| Compound | Symmetry | System | Functional | Result | measured |
|---|---|---|---|---|---|
| 1.15 µm GeSi film with a doping density of 1 × 10^15 cm^-3 | - | - | VASP (mBJ) | reverse breakdown voltage VBR 33.9 V; electron drift velocity at breakdown 0.780 10⁷ cm/s; field required for a hole-initiated impact ionization coefficient of 10⁴/cm 0.316 MV/cm | - |
| Ba3 Se3 Te2 Y1 | #193 | (11-20) face | r2SCAN+rVV10 | surface energy σ 0.58 J/m^2 | - |
| SnO2 (tin dioxide) | #12 | - | r²SCAN | enthalpy of formation -1.80 eV/atom | SnO2 (P42/mnm): formation enthalpy = -137.8 kcal/mol (crystalline oxide) |
| B1 lanthanum phosphide | - | - | HSE06 | theoretical Eg 0.12 eV | - |
| Be1 Si1 Zr1 | #194 | - | r2SCAN+rVV10 | total magnetic moment per atom 0.00 μB/atom | - |
| BaZnO2 (barium zincate) | #63 | - | r²SCAN | total magnetic moment per atom 0.00 μB/atom | - |
| scheelite-type barium molybdate | - | - | r²SCAN | EST(h⁺) 0.71 eV; self-trapped hole level depth 2.15 eV | - |
| Be1 Ge1 O4 Rb2 | #82 | - | r²SCAN | crystallographic density Dx 4.60 g/cc; signed distance to the hull of all other phases (positive above) 26 meV per atom; E_coh per atom 4.71 eV/atom | - |